DFT results

ScGaY2N4 in Cmmm; DFT (r2SCAN); formation energy: -1.40 eV/atom
HgBi2F8 in C2/m; WC (remark: doubtful: it relaxed to a cell whose proportions differ from the given one's by over 8%); formation energy: -2.31 eV/atom
TiNb3C2P2 in P3m1; hybrid DFT (HSE06); formation energy: -1.04 eV/atom
Hf2SnSTe5 in Cm; rev-vdW-DF2 (remark: doubtful: it includes the strain energy of another functional's geometry); formation energy: -0.70 eV/atom
HfRhPdAg in Pmmm; DFT-PBEsol; formation energy: -0.62 eV/atom
BaSrPdGa in R3m; DFT-PBEsol; formation energy: -0.52 eV/atom
In3NbO4 in Imm2; DFT-PBEsol; formation energy: -1.53 eV/atom
Y2AgC in R-3m; r2SCAN+SOC; formation energy: -0.37 eV/atom
TiRh4 in I4/m; DFT-PBEsol; formation energy: -0.45 eV/atom
W2CuAl in Pmmm; PET-OMAD-S (machine-learned potential); formation energy: 0.19 eV/atom
BaRhO2 in Cmcm; DFT (r2SCAN); formation energy: -1.89 eV/atom
Au3AsTe4 in I-42m; DFT (r2SCAN); formation energy: 0.03 eV/atom
TaTi3Ge2 in I4mm; hybrid DFT (HSE06); formation energy: -0.57 eV/atom
CrAg3Te4 in P-43m; MS2 (remark: doubtful: it includes the strain energy of another functional's geometry); formation energy: 0.02 eV/atom
Mn3Ni2 in Immm; PET-OMat-S (machine-learned potential); formation energy: 0.05 eV/atom
Ni2Ga2Pb in P-3m1; PET-OMat-S (machine-learned potential); formation energy: -0.07 eV/atom